First-principles data

compound  space group  system  theory  remark  result
monoclinic Ge3SSeTe(010) slab  Cm  5.9 Å film  r²SCAN  -  E_vac − E_VBM 4.84 eV
monoclinic SiGe(010) slab  P21/m  5.9 Å film, hydrogen-capped  LAK  -  EA 2.86 eV
OsAlO4  P21/c  -  GGA-PBEsol  -  net spin moment 0.10 μB per atom
monoclinic Zn4STe2Se  Pm  -  GW (G0W0 from PBE)  -  calculated electronic band gap 1.50 eV
monoclinic CsKCdPbO4  P2/m  -  DD-r²SCANH  -  calculated electronic band gap 2.64 eV
monoclinic Y2NiGe2  C2/m  -  GGA-PBEsol  -  ΔEf -0.90 eV/atom
monoclinic CoNi3B4  Pm  -  r²SCAN  -  ΔEf -0.25 eV/atom
15R-zinc(II) sulfide  -  substitutional Te impurity at the S site (Te_{S}) (site 1 of 5), 1 in 15  GGA-PBEsol  -  energy of substitution 1.28 eV
cubic ZrCoNiZn  F-43m  -  r²SCAN+rVV10  -  density of states within about 0.4 eV of the Fermi energy 0.700 states/eV per atom
Hf5ZrCo2  Cm  -  LDA  -  calculated electronic band gap 0.00 eV
2H-barium nickelate(11-20) slab  -  11.2 Å film  r²SCAN  -  EA 3.94 eV
tetragonal RbCl2  I4/mmm  substitutional S impurity at the Cl site (S_{Cl}) (6-fold site), 1 in 20  DD-r²SCANH  doubtful  calculated largest eigenvalue gap in the neighborhood of the Fermi level 3.094 eV
orthorhombic K3F2Br(100) slab  Immm  10.7 Å film  HSE  -  E_vac − E_VBM 5.63 eV
Zr3AlC2 MAX phase  -  -  BLYP  -  density of states within about 0.4 eV of the Fermi energy 0.319 states/eV per atom
In4GaPAs4  Cm  -  MACE-MPA-0 (machine-learned potential)  -  lowest Γ-point phonon frequency excluding acoustic modes (imaginary reported as negative) 51.83 1/cm
tetragonal HfZrAg(110) slab  P4/mmm  9.0 Å film  LDA  doubtful: it includes the strain energy of another functional's geometry  surface energy 2.15 J m⁻²
Ge2Si10H3  -  sheet, with F for the outermost H  HSE  -  EA 6.06 eV
cubic MgTaRuIr  F-43m  substitutional Li impurity at the Mg site (Li_{Mg}), 1 in 8  GGA-PBEsol  doubtful  energy of substitution 0.35 eV
In2Ga2N3As  Cm  (010) surface, 5.1 Å film  r²SCAN  -  EA 4.51 eV
D019 Ti3In  P63/mmc  Hf substituting for Ti, 1 in 18  r²SCAN  -  lattice parameter a 5.924 angstrom; c-axis lattice parameter 4.792 angstrom; ⟨d⟩ from the doped site to its 12 NNs 2.979 angstrom; relative variation of the volume per atom 1.159 %
tetragonal BaSrAg2Te2F2  P4mm  substitutional Pb impurity at the Sr site (Pb_{Sr}), 1 in 4  r²SCAN  -  lattice parameter a 4.443 angstrom; c-axis lattice parameter 9.799 angstrom; ⟨d⟩ from the doped site to its 4 NNs 3.031 angstrom; relative variation of the volume per atom 1.037 %
orthorhombic Rh3In  Pmmn  -  optB88-vdW  doubtful: it includes the strain energy of another functional's geometry  ΔEf -0.08 eV/atom
monoclinic HfSn2S2Te3Se  Cm  -  r²SCAN+D3(BJ)  -  density of states within about 0.4 eV of the Fermi energy 0.311 states/eV per atom
CoGaGe  P4/nmm  Mn substituting for Co, 1 in 8  r²SCAN  -  density of states within about 0.4 eV of the Fermi energy 0.347 states/eV per atom; electron spin polarization in an energy window around EF 3.70 %; total magnetic moment per cell 8.016 μB; largest on-site spin moment 3.128 μB
tetragonal ZrRh6Al  P4/mmm  -  r²SCAN  -  cell volume per atom 14.5 A^3/atom
nickel (Ni)  -  substitutional Re (Re_{Ni}), 1 in 27  GGA-PBEsol  -  density of states within about 0.4 eV of the Fermi energy 1.490 states/eV per atom; electron spin polarization in an energy window around EF -46.32 %; total magnetic moment per cell 12.51 μB; largest on-site spin moment 0.667 μB
cubic VIrCuGa(110) slab  F-43m  14.7 Å film  GGA-PBEsol  -  surface energy 1.95 J m⁻²
tetragonal NbPt8(001) slab  I4/mmm  5.9 Å film  HSE  -  WF 5.26 eV
K2NiCl4  I4/mmm  (001) surface, 15.0 Å film  AM05  doubtful: it includes the strain energy of another functional's geometry  surface energy 0.10 J m⁻²
HfFe2Al  P4/mmm  -  r²SCAN  doubtful: the run may have ended in a false, metastable or unconverged electronic or spin state  density of states within about 0.4 eV of the Fermi energy 0.673 states/eV per atom; electron spin polarization in an energy window around EF -66.43 %; largest on-site spin moment 0.612 μB
trigonal HgZn5S5Se  P3m1  substitutional Te impurity at the S site (Te_{S}) (site 5 of 5), 1 in 20  B1WC  -  calculated largest eigenvalue gap in the neighborhood of the Fermi level 1.955 eV; calculated energy gap between occupied and unoccupied states 1.955 eV
rhombohedral MgZn4S3Te2(11-20) slab  R3m  6.0 Å film  HSE03  -  calculated lowest direct band-gap energy E_dir 2.890 eV